We ran r²SCAN ΔSCF on r²SCAN+rVV10 geometries on a Si atom (in C8H11O2Si; bonded to 2 O and C, and to O of the surface) of the adsorbed product of the step O-H* + SiPh(OMe)3 → O-SiPh(OMe)2* + MeOH on amorphous SiO2 with 4.1 OH per nm² (coverage 0.69 per nm²) (remark: its lab check passed, but had no case like this; one small patch, and a learned potential made the glass; the surface is metastable, as it has a lower form; the product may have lower forms) and found that its BE(Si 2p3/2) relative to E_vac of the surface prior to adsorption (single-line experimental calibration) is 107.79 eV, its Si 2p3/2 CLS relative to the substrate component is -1.07 eV, its Si 2p3/2 core-level shift excluding final-state screening, relative to the same line of the substrate is -0.93 eV and its Si 2p3/2 XPS shift due to final-state effects, measured from the substrate's own peak is -0.14 eV.

We ran HSE06-D3//r²SCAN+rVV10 on Cl adatom on clean AlN(101̄0) (coverage of 1.08 nm⁻²) (remark: not checked against measurements) and found that its adsorption energy (negative if bound) is -3.18 eV and its E_ads (vs. ½ Cl₂) is -1.87 eV.